| Formula | Symmetry | System | Method | Result |
|---|---|---|---|---|
| SnSiNSb | P3m1 | at 4 GPa | rev-vdW-DF2 | a 3.661 angstrom; cell length c 7.768 angstrom; density ρ 5.205 g/cm³; average nearest-neighbor distance 2.093 angstrom; smallest first-neighbour distance of tin 2.341 angstrom; longest center-to-vertex distance in the Sn coordination polyhedron 2.341 angstrom |
| InAl2BSb4 | P3m1 | - | PET-MAD-S 1.6 (machine-learned potential) | lowest optical-branch frequency at the BZ center (negative for an imaginary mode) 32.27 cm⁻¹ |